Computed values

Na₄Al₂Sc₂Te₃Se₅ (Cm, no. 8); B3PW91 (remark: doubtful: it includes the strain energy of another functional's geometry); formation energy referenced to the P2/m phases of Na₂AlScTe₄ and Na₂AlScSe₄ 22.54 meV atom⁻¹